Simulation summary

- Ga$_5$Al$_3$Se$_6$S$_2$ (P3m1, No. 156), biaxially strained by +1% in the (0001) plane: PBE+D3(BJ) a-axis lattice constant 3.755 Å, lattice parameter c 31.67 Å, volumetric mass density 4.154 g/cm3, average nearest-neighbour interatomic distance 2.446 Å, shortest Al–X distance (X in the first shell) 2.456 Å, d$_{max}$ from Al to its first coordination shell 2.561 Å
- CaCu5 (P6/mmm): r2SCAN a-axis lattice constant 5.070 Å, lattice parameter c 3.991 Å, volumetric mass density 6.688 g/cm3, average nearest-neighbour interatomic distance 2.550 Å, shortest Ca–X distance (X in the first shell) 2.927 Å, d$_{max}$ from Ca to its first coordination shell 3.226 Å [experiment: a = 5.092, c = 4.086 Å (CaCu5 type, at 83.1 at.% Cu)]
- PbHgTe2 (R-3m), at 4 GPa: r2SCAN a-axis lattice constant 4.377 Å, lattice parameter c 21.13 Å, volumetric mass density 9.421 g/cm3, average nearest-neighbour interatomic distance 3.051 Å, shortest Hg–X distance (X in the first shell) 3.021 Å, d$_{max}$ from Hg to its first coordination shell 3.021 Å
- VTaCSi (R3m), -1.2% biaxial strain in the (0001) plane: PBE a-axis lattice constant 3.004 Å, lattice parameter c 19.73 Å, volumetric mass density 8.785 g/cm3, average nearest-neighbour interatomic distance 2.225 Å, shortest Ta–X distance (X in the first shell) 2.169 Å, d$_{max}$ from Ta to its first coordination shell 2.169 Å